Simulation summary

At the ωB97M(2) with measured sublimation enthalpies level, the reaction 1/3 [CuI]3(g) → Cu(s) + 1/2 I2(g) (remark: the same calculation in ωB97M-V missed its lab check) shows a reaction enthalpy at 298 K of 0.63 eV.
According to transition-state theory on optB88-vdW//r2SCAN+rVV10, the reaction Ru(tmm)(CO)3 → C7H5O3Ru* + H* (by C-H scission; Ru(tmm)(CO)3 = tricarbonyl(trimethylenemethane)ruthenium) at a full inhibitor layer of pyridine (bound by pyridine → C5H4N* + ½ H2; 4.6 per nm²) on bare Mo(110) surface (1.54 nm² supercell, gas pressure 10 Pa) (remark: not checked against measurements; assumes that the H is carried off; with estimated vibrations) has a log10 of the net rate per site in s⁻¹, ignoring competing reactions (150 °C) of -25.2, a log10 of the net rate per site in s⁻¹, ignoring competing reactions (250 °C) of -21.0 and a log10 of the net rate per site in s⁻¹, ignoring competing reactions (350 °C) of -18.1.
At the HSE06 on r2SCAN+rVV10 geometries level, the 180° domain wall on (110) in polar orthorhombic (Pca21) Zr0.75Hf0.25O2 (with the tetragonal pattern kept and the polar layers in register, cations ordered with one Hf in each 12-atom cell) (remark: not checked against measurements; the cell's two walls differ) shows a wall energy of 279.6 mJ/m² and a barrier for the whole wall to move one step (with oxygen staying in its cation tetrahedron) of 47.3 mJ/m².
According to optB88-vdW//rev-vdW-DF2, cyclo[C(CH2CH3)CH2CH2CH2CH2CH2]* on Ru(10-11) (remark: the same calculation in rev-vdW-DF2 missed its lab check) has a formation energy (against CH4(g) and H2(g)) of 4.77 eV.
At the binary-encounter-Bethe (BEB) theory on Hartree-Fock orbitals with an ωB97M-V threshold level, gaseous SnCl2I (name: dichloroiodotin) (remark: not checked against measurements) shows an electron-impact ionization rate coefficient (Maxwellian electrons, kT = 2 eV) of 4.5e-16 m³/s, an electron-impact ionization rate coefficient (Maxwellian electrons, kT = 3 eV) of 3.7e-15 m³/s, an electron-impact ionization rate coefficient (Maxwellian electrons, kT = 5 eV) of 2.4e-14 m³/s and an electron-impact ionization rate coefficient (Maxwellian electrons, kT = 10 eV) of 1.2e-13 m³/s.
At the PBE0-D3(BJ)//ωB97X-D3(BJ) level, the homogeneous gas-phase protolytic reaction between In(CH3)3 and HCOOH producing In(HCOO)(CH3)2 and CH4 shows a reaction enthalpy at 298 K of -156.6 kJ/mol.
According to r2SCAN ΔSCF on HSE06 geometries, a Ge atom (bonded to 3 Si at 2.37 to 2.40 Å and 1 Ge at 2.44 Å; 2.6 Å into the Si0.75Ge0.25 from the interface) in a stack of nitrided SiO2 on Si0.75Ge0.25(110) strained to Si (remark: atoms' shifts narrowly missed their lab check; one small model of the interface) has a core-level Ge 2p binding-energy shift (relative to the mean line inside the Si0.75Ge0.25) of 0.05 eV.
At the optB88-vdW//r2SCAN+rVV10 level, the reaction [C6H6N]* + MoO2Cl2 → Cl* + [C6H6N]MoO2Cl at a full inhibitor layer of aniline (bound by aniline + OH* → C6H6N* + H2O; 4.2 per nm²) on amorphous HfO2 with 6.7 OH per nm² (1.19 nm² cell) (remark: not checked against measurements; one patch of a glass that a learned potential made) shows a reaction energy (from the separated reactants to the separated products) of -0.08 eV.
According to LC-ωPBE-D3(BJ)/SMD//B3LYP-D4, the aqueous cleavage of the In-O bond of In(OH)2(H2O)-OGa(OH)2(H2O) (a cluster model of an oxide of In, Ga, Zn or Sn, such as IGZO or ITO) by HF (3 further explicit waters, etchant at 1 mol/L, a path on which the metal first binds the new group) (remark: this method missed its lab check; the metal has fewer neighbors than in many solids, so may react far more easily than its film; the metal may hold too few waters; ωB97M-V's barriers on metals are below measured ones; forms with a further bridge, which can be much lower, were left out) has a Gibbs energy barrier at 25 °C (largest rise from the reactants or any minimum reached first) of 39.3 kJ/mol and a log10 of the Eyring rate per bond in s⁻¹ (25 °C, 1 mol/L of etchant) of 5.9.
At the ωB97M-V//r2SCAN+rVV10 with a CCSD(T) cluster correction level, the reaction CH3* + H* → CH2* + H2(g) (elimination from an adsorbed fragment; the group's H leaves with the other site's H, and its C atom bonds to that site) at two neighbouring atoms of a step's edge (Si-CH3 and Si-H) on H-covered 4H-SiC(000-1) with bilayer steps, apart from the reacting sites (2.62 nm² simulation cell) (remark: not checked against measurements) shows an activation barrier of 4.22 eV and a reverse barrier (from the adsorbed products) of 1.47 eV.
At the r2SCAN+rVV10 level, SiH4 on hydroxylated β-Ga2O3(010) (5.8 terminal and 5.8 bridging OH per nm²) (undissociated, 0.73 molecules/nm²) (remark: not checked against measurements) shows an adsorption energy (negative if bound) of -0.35 eV.
At the HSE06 on r2SCAN+rVV10 geometries level, oxygen-deficient tetragonal Hf0.5Zr0.5O2 (P42/nmc), 1.56% of O sites vacant with no charge compensation (ε_xx = ε_yy = -2% referred to the polar phase's (001) plane, this phase's own lowest-energy orientation, one SQS realization, Hf16Zr16O63) (remark: not checked against measurements) shows a computed band gap (counting any defect levels) of 2.29 eV.
At the transition-state theory on rev-vdW-DF2//r2SCAN+rVV10 level, the reaction [C6H5S]* + Ru(EtCp)2 → EtCp* + [C6H5S]Ru(EtCp) (Ru(EtCp)2 = bis(ethylcyclopentadienyl)ruthenium) at a full inhibitor layer of benzenethiol (bound by PhSH → C6H5S* + ½ H2; 2.8 per nm²), less one molecule per cell, on bare TiN(100) (1.78 nm² cell, gas at 10 Pa) (remark: not checked against measurements; a lower path may exist; from a constrained structure, not a true saddle; with estimated vibrations) shows a log10 of the reaction probability per collision (250 °C) of -28.3.
At the DD-r2SCAN level, interstitial Rh in α-Al2O3 (space group R-3c) (net spin 0 μB at charge +3 and 1 μB at charge +2, in a metastable form at charge +2) (remark: such values missed their lab check) shows an emission width at 0 K (electron capture at charge +3) of 0.88 eV and an emission width at 0 K (hole capture at charge +2) of 0.81 eV.
According to r2SCAN, O_i defect in amorphous In-Ga-Zn oxide, cation ratio In:Ga:Zn = 2:1:2 (peroxide when q = 0, with d(O–Zn) = 1.94, 1.95 Å for one O, d(O–Ga) = 1.90 Å and d(O–Zn) = 2.10 Å for the other) (remark: a learned potential made the glass; not checked against measurements, and a related check on crystals missed; a single hole may be bound too weakly; one site in one model) has an effective correlation energy U of -0.65 eV.
According to rev-vdW-DF2, Cu in place of one Ru atom in the top plane of the Al/Ru-terminated RuAl(110) surface has a height of Cu above the clean surface's top atoms of -0.08 Å, a displacement of Cu from the lattice site of 0.06 Å, a distance from Cu to the nearest Al of 2.58 Å, a distance from Cu to the nearest Ru of 2.91 Å, a Bader charge of Cu of -0.66 e and a largest displacement of a host atom of 0.05 Å.